- amorphous SiO₂ with 4.1 OH/nm², reaction [C7H18NO2Si]* + Ru(tmm)(CO)3 → [C7H18NO2Si]Ru(tmm)(CO)2* + CO (Ru(tmm)(CO)3 = tricarbonyl(trimethylenemethane)ruthenium) at a full inhibitor layer of (3-aminopropyl)triethoxysilane (bound by APTES + H* → SiC7H18NO2* + C2H6O; 1.4 per nm²), less one molecule per cell,, at a gas pressure of 10 Pa, in a 1.45 nm² simulation cell: transition-state theory on r2SCAN+rVV10 (remark: not checked against measurements; an unconfirmed saddle; one patch of a glass that a learned potential made; the slab has a lower form; with estimated vibrations) log10 of the net rate per site in s⁻¹, ignoring competing reactions (150 °C) -20.4, log10 of the net rate per site in s⁻¹, ignoring competing reactions (250 °C) -16.9, log10 of the net rate per site in s⁻¹, ignoring competing reactions (350 °C) -14.4
- a-Si₃N₄ with 4.3 NH₂/nm² and 4.3 NH/nm², reaction N-H* + Ru(EtCp)2 → N-Ru(EtCp)* + EtCpH (Ru(EtCp)2 = bis(ethylcyclopentadienyl)ruthenium) at a full inhibitor layer of butylamine (bound by BuNH2 → C4H11N*; 1.7 per nm²), less one molecule per cell,, at a gas pressure of 10 Pa, in a 1.16 nm² simulation cell: transition-state theory on r2SCAN+rVV10 (remark: not checked against measurements; an unconfirmed saddle; its edge-sharing tetrahedra may be unusually reactive; one patch of a glass that a learned potential made; the separated products may be too high; the slab has a lower form; with estimated vibrations) log10 of the net rate per site in s⁻¹, ignoring competing reactions (150 °C) -20.7, log10 of the net rate per site in s⁻¹, ignoring competing reactions (250 °C) -17.0, log10 of the net rate per site in s⁻¹, ignoring competing reactions (350 °C) -14.5
- amorphous HfO2 with 6.7 OH per nm², reaction O-H* + HfI4 → O-HfI3* + HI at a full inhibitor layer of butylphosphonic acid (bound by BuPO3H2 + OH* → PC4H10O3* + H2O; 3.3 per nm²), 1.19 nm² cell, gas at 10 Pa: transition-state theory on rev-vdW-DF2//r2SCAN+rVV10 (remark: not checked against measurements; from a constrained structure, not a true saddle; one patch of a glass that a learned potential made; the true top may be higher; with estimated vibrations) log10 of the net rate per site in s⁻¹, ignoring competing reactions (150 °C) -12.1, log10 of the net rate per site in s⁻¹, ignoring competing reactions (250 °C) -10.2, log10 of the net rate per site in s⁻¹, ignoring competing reactions (350 °C) -8.9
- amorphous Al₂O₃ with 7.2 OH/nm², reaction MoCl5 → MoCl4* + Cl* at a full inhibitor layer of bis(dimethylamino)dimethylsilane (bound by SiMe2(NMe2)2 + H* → SiC4H12N* + C2H7N; 1.8 per nm²), less one molecule per cell,, at a gas pressure of 10 Pa, in a 1.11 nm² simulation cell: transition-state theory on optB88-vdW//r2SCAN+rVV10 (remark: not checked against measurements; one patch of a glass that a learned potential made; the product can fall back, so it assumes a further step that takes 1 s; the slab has a lower form; with estimated vibrations) log10 of the net rate per site in s⁻¹, ignoring competing reactions (250 °C) -4.5, log10 of the net rate per site in s⁻¹, ignoring competing reactions (400 °C) -4.3, log10 of the net rate per site in s⁻¹, ignoring competing reactions (550 °C) -5.9
- pristine Ru(0001), reaction C2H5O* + H2 → EtOH + H* at a full inhibitor layer of ethanol (bound by EtOH → C2H5O* + ½ H2; 5.7 per nm²), at a gas pressure of 10 Pa, in a 1.57 nm² simulation cell: transition-state theory on r2SCAN+rVV10 (remark: this method missed its lab check on layers' densities and losses; a barrierless path may exist; a higher saddle may lie on the way; includes a rearrangement of the surface; the adsorbed molecule has a nearly broken bond; the loss may only thin the layer) log10 of the net rate per site in s⁻¹, ignoring competing reactions (150 °C) -0.9, log10 of the net rate per site in s⁻¹, ignoring competing reactions (250 °C) 1.7, log10 of the net rate per site in s⁻¹, ignoring competing reactions (350 °C) 3.0, log10 of the net rate per site in s⁻¹, ignoring competing reactions (450 °C) 3.1
- pristine W(110), reaction HfCp2Me2 → Hf(C5H5)2Me* + Me* (HfCp2Me2 = bis(cyclopentadienyl)dimethylhafnium) at a full inhibitor layer of butanal (bound by butanal → C4H7O* + ½ H2; 4.0 per nm²), at a gas pressure of 10 Pa, in a 1.48 nm² simulation cell: transition-state theory on r2SCAN+rVV10 (remark: not checked against measurements; a product has no bond to the surface, and might desorb; from a constrained structure, not a true saddle; other bonds change too; the inhibitors move aside, over an unknown barrier; the top may be a constrained point on the way into the layer; with estimated vibrations) log10 of the net rate per site in s⁻¹, ignoring competing reactions (150 °C) 0.0, log10 of the net rate per site in s⁻¹, ignoring competing reactions (250 °C) -0.4, log10 of the net rate per site in s⁻¹, ignoring competing reactions (350 °C) -0.6